Computed values

At the HSE06 level, Bi$_4$V$_2$O$_{11}$ in No. 2 shows a calculated band gap of 3.30 eV.
According to r²SCAN, ZrTi2Al2 in P4/mbm has a calculated band gap of 0.00 eV.
At the r²SCAN level, PuNi in No. 63 shows a calculated band gap of 0.00 eV.
At the r²SCAN level, Co$_5$Rh in No. 38 shows a calculated band gap of 0.00 eV.
At the r²SCAN level, FePd$_6$Ga in No. 123 shows a calculated band gap of 0.00 eV.
According to HSE06, Cr2AmF12 in P-1 has a calculated band gap of 1.85 eV.
According to HSE06, PdCrO$_4$ in No. 15 has a calculated band gap of 2.45 eV.
At the r2SCAN+rVV10 level, HfZrBiSb in No. 164 shows a calculated band gap of 0.00 eV.